Calculated properties

At the SevenNet-0 (machine-learned potential) level, the (010) surface of PtNiSi2 (Pmc21) (11.7 Å film) shows an E_surf of 1.6 J m⁻². At the r2SCAN meta-GGA level, the (110) facet of orthorhombic B4CoMn (Pmm2) (film thickness 9.4 Å) (remark: doubtful: it includes the strain energy of another functional's geometry) shows an E_surf of 2.4 J m⁻². According to SevenNet-0 (machine-learned potential), the (11-20) facet of trigonal Al4Li5 (P-3m1) (film thickness 4.5 Å) has an E_surf of 0.7 J m⁻². At the HSE03 level, rhombohedral AgCl2Li (R-3m) shows a calculated bandgap energy of 3.8 eV. At the r²SCAN+D3(BJ) level, bismuth at the tin position (BiSn) in monoclinic Ge2O6Sn (C2/c) (1 of 4 replaced) shows a M_tot per cell of 1 μ_B and a maximum atom-resolved spin moment of 0.185 μ_B. According to r²SCAN+D3(BJ), rhombohedral InSbSeTe2 (R3m) (remark: doubtful: it includes the strain energy of another functional's geometry) has a formation energy of -0.3 eV atom⁻¹. At the DFT (PBE) level, rhombohedral ordered AlP0.2As0.8 (R3m) shows a lowest ω_opt(Γ) (< 0 if imaginary) of 52.93 cm-1. At the DFT (PBEsol) level, zirconium at the titanium position (ZrTi) in cubic ordered Hf0.75Ti0.25N (Pm-3m) (1 of 4 replaced) shows a cell parameter a of 4.452 Å, an average distance from the dopant site to its 6 nearest neighbors of 2.280 Å and a ΔV/V (per-atom volumes) of 1.135 %. According to DFT (PBEsol), monoclinic ordered Zr0.5Ti0.5H2 (C2/m) has a cell parameter a of 5.418 Å, a unit-cell edge length b of 3.356 Å and a cell parameter along the c axis of 5.432 Å. According to DFT (PBEsol), the (101) facet of tetragonal CuO (P4_2/mmc) (film thickness 5.0 Å) has a mean NN distance of 1.848 Å, a separation of the film's two opposite outermost atomic planes of 3.540 Å and a minimum nearest-neighbour distance of 1.824 Å. At the DFT (PBEsol) level, aluminum at the scandium position (AlSc) in orthorhombic InN3Sc2 (Immm) (1 of 10 replaced) shows a substitution energy E_sub of 2.2 eV. At the DFT (PBE) level, a neutral germanium-site vacancy (VGe) in orthorhombic GeHfO4 (Cmmm) (cell size N_atoms = 24) shows a M_tot per cell of 4 μ_B and a maximum atom-resolved spin moment of 0.843 μ_B. According to rev-vdW-DF2, Ga2Sc3AlB2N8 (C2) has a hole effective mass mh* harmonically averaged over directions of 1.239 mₑ. According to DFT (PBEsol), triclinic HfO8Ti2Zr (P1) has a Hf–neighbour distance averaged over the 7 closest atoms of 2.134 Å. At the MACE-MPA-0 (machine-learned potential) level, the (001) facet of MnP-type GeNi (film thickness 5.7 Å) shows an E_surf of 1.2 J m⁻². At the HSE06 hybrid DFT level, B1 AlAs shows a calculated bandgap energy of 0.0 eV. As measured, AlAs (F-43m) has a band gap of 2.16 eV (approximate).